Simulation summary

With LC-ωPBE-D3(BJ)/SMD//B3LYP-D4 with no outer waters, we obtain for the binding of C₃H₂O₄²⁻ to [Ba(H₂O)₉]²⁺ yielding [Ba(C₃H₂O₄)(H₂O)₈] + H₂O in aqueous solution (ligand, in any protonation state: malonate) (remark: the same calculation in ωB97M-V/SMD missed its lab check; the method's mean absolute error on like measurements is 10.4 log units) a binding constant expressed as log10 K at 25 °C of 3.4. Calculations on the reaction [Pt(NO₃)(H₂O)₃]⁺ + NO₃⁻ ⇌ [Pt(NO₃)₂(H₂O)₂] + H₂O in water (ligand, in any protonation state: nitrate) with ωB97M-V/SMD//B3LYP-D4 with no outer waters (remark: this method missed its lab check; the method's mean absolute error on like measurements is 9.3 log units) yield a binding constant expressed as log10 K at 25 °C of 2.7 and a standard-state reaction Gibbs free energy (25 °C) of -15.6 kJ/mol. With r2SCAN-D4/SMD//B3LYP-D4 with 12 explicit outer waters, we obtain for the aqueous equilibrium [NiBr(H2O)5]⁺ + Br⁻ ⇌ [NiBr2(H2O)4] + H2O (remark: the same calculation in ωB97M-V/SMD missed its lab check; the method's mean absolute error on like measurements is 2.9 log units) a binding constant expressed as log10 K at 25 °C of -2.8. Calculations on the solution equilibrium [Ce(H₂O)₈]^3+ + C₆H₁₂NO₄^- <=> [Ce(C₆H₁₂NO₄)(H₂O)₄]^2+ + 4 H₂O with water as the solvent (ligand, in any protonation state: bicinate) with LC-ωPBE-D3(BJ)/SMD//B3LYP-D4 with no outer waters (remark: the same calculation in ωB97M-V/SMD missed its lab check; the method's mean absolute error on like measurements is 10.4 log units) yield a binding constant expressed as log10 K at 25 °C of 15.3. Calculations on the ligand exchange reaction [Rh(H₂O)₆]³⁺ + C₃H₃N₂⁻ → [Rh(C₃H₄N₂)(OH)(H₂O)₄]²⁺ + H₂O in water (ligand, in any protonation state: imidazole) with r2SCAN-D4/SMD//B3LYP-D4 with no outer waters (remark: the same calculation in ωB97M-V/SMD missed its lab check; the method's mean absolute error on like measurements is 10.1 log units) yield a binding constant expressed as log10 K at 25 °C of 36.8. Calculations on the aqueous equilibrium [La(C2O4)(H2O)7]⁺ + C2O4²⁻ ⇌ [La(C2O4)2(H2O)4]⁻ + 3 H2O (ligand, in any protonation state: oxalate) with ωB97M-V/SMD//B3LYP-D4 with no outer waters (remark: this method missed its lab check; the method's mean absolute error on like measurements is 9.3 log units) yield a binding constant expressed as log10 K at 25 °C of 8.8 and a standard-state reaction Gibbs free energy (25 °C) of -50.4 kJ/mol. Calculations on [Ru(C₂H₄NO₂)(H₂O)₄]⁺(aq) + C₂H₄NO₂⁻(aq) ⇌ [Ru(C₂H₄NO₂)₂(H₂O)₂](aq) + 2 H₂O (ligand, in any protonation state: glycinate) with ωB97M-V/C-PCM//B3LYP-D4 with no outer waters (remark: the same calculation in ωB97M-V/SMD missed its lab check) yield a binding constant expressed as log10 K at 25 °C of 19.1. Calculations on the aqueous equilibrium [Mn(H2PO4)(H2O)5]⁺ + H2PO4⁻ ⇌ [Mn(H2PO4)2(H2O)4] + H2O (ligand, in any protonation state: phosphate) with PBE0-D3(BJ)/SMD//B3LYP-D4 with 12 explicit outer waters (remark: the same calculation in ωB97M-V/SMD missed its lab check; the method's mean absolute error on like measurements is 3.3 log units) yield a binding constant expressed as log10 K at 25 °C of 1.2.